Calculated properties

At the r2SCAN meta-GGA level, tetragonal MgAuGa5 (P4/mmm) shows a resistivity times mean free path along worst axis of 9.66 ×10⁻¹⁶ Ω m².
At the r2SCAN meta-GGA level, orthorhombic Sr3Ca2Au (Immm) shows a resistivity times mean free path along worst axis of 30.5 ×10⁻¹⁶ Ω m².
At the r²SCAN+rVV10 level, Y4Bi2TeSe (P2/m) shows a resistivity times mean free path along worst axis of 23.8 ×10⁻¹⁶ Ω m².
At the r2SCAN meta-GGA level, orthorhombic Mg6Sn5Bi (Immm) shows a resistivity times mean free path along worst axis of 12.9 ×10⁻¹⁶ Ω m².
According to r2SCAN meta-GGA, SrPdGa (P-6m2) has a resistivity times mean free path along worst axis of 15.8 ×10⁻¹⁶ Ω m².
According to r2SCAN meta-GGA, orthorhombic Ti5Ga2As2 (Cmce) has a resistivity times mean free path along worst axis of 37.1 ×10⁻¹⁶ Ω m².
At the r2SCAN meta-GGA level, rhombohedral Co3Sn2Se2 (R-3m) shows a resistivity times mean free path along worst axis of 56.4 ×10⁻¹⁶ Ω m² and a spin polarisation of current of 100 %.
According to r2SCAN meta-GGA, monoclinic FeCoPd3 (P2_1/m) has a resistivity times mean free path along worst axis of 13.7 ×10⁻¹⁶ Ω m² and a spin polarisation of current of 73 %.
At the r2SCAN meta-GGA level, monoclinic TaPd8Al2 (C2/m) shows a resistivity times mean free path along worst axis of 23.3 ×10⁻¹⁶ Ω m².
According to r2SCAN meta-GGA, orthorhombic LuRhGe (Pnma) has a resistivity times mean free path along worst axis of 32.2 ×10⁻¹⁶ Ω m².
At the r2SCAN meta-GGA level, tetragonal AgAl (P4/nmm) shows a resistivity times mean free path along worst axis of 14.1 ×10⁻¹⁶ Ω m².
At the r2SCAN meta-GGA level, tetragonal Mg3Pt4Cu (P4/mmm) shows a resistivity times mean free path along worst axis of 13.4 ×10⁻¹⁶ Ω m².
According to r2SCAN meta-GGA, EuY3S6 (P21/m) has a resistivity times mean free path along worst axis of 196 ×10⁻¹⁶ Ω m² and a spin polarisation of current of -28 %.
At the r2SCAN meta-GGA level, tetragonal SrZrNbIr2 (I-4m2) shows a resistivity times mean free path along worst axis of 23.2 ×10⁻¹⁶ Ω m².
According to r²SCAN+rVV10, monoclinic Y4BiSbSe2 (P2/m) has a resistivity times mean free path along worst axis of 22.1 ×10⁻¹⁶ Ω m².
At the r2SCAN meta-GGA level, Hf4TiN5 (I4/m) shows a resistivity times mean free path along worst axis of 10.5 ×10⁻¹⁶ Ω m² and a spin polarisation of current of -21 %.